## NaGeTaO5 (space group C2/c, No. 15), neutral V_Ta, periodic cell with 32 atoms
PBE0@PBE results
computed energy of the lowest unoccupied state relative to the highest occupied state: 2.429 eV
total spin magnetic moment of the cell: 5 Bohr magnetons
highest spin moment of any atom: 0.693 Bohr magnetons

## 2H-molybdenum disulfide (space group P63/mmc, No. 194)
HSE06 results
computed largest energy gap near the Fermi level: 1.413 eV
computed energy of the lowest unoccupied state relative to the highest occupied state: 1.413 eV